We ran DFT (r2SCAN) on Li2BeIrO4 (space group P4/nmm, #129) and found that its density is 5.34 g/cm³, its energy above competing phases is 258 meV/atom and its cohesive energy is 4.83 eV/atom.
We ran DFT (r2SCAN) on NaCaPt2In (space group Imm2) and found that its magnetic moment is 0.00 μB per atom.